Calculated properties

- GaV6Si in Pm-3, cubic, -4.5% biaxial strain in the (001) plane: DFT (PBEsol) density 6.821 g/cm³, mean distance to the nearest neighbour 2.293 Å, shortest distance from Si to its first shell of neighbours 2.525 Å, longest distance from Si to its first shell of neighbours 2.664 Å, strain normal to the (001) plane 4.566 %
- Al2BiLaO6 in R32, rhombohedral, +1.12% shear strain between [1-100] and [0001]: DFT (PBE) (remark: doubtful: the cells may differ in a second way, such as a distortion that only some of them made, so their differences needn't come from the stated change) hole mass (harmonic mean over directions) 1.522 m_e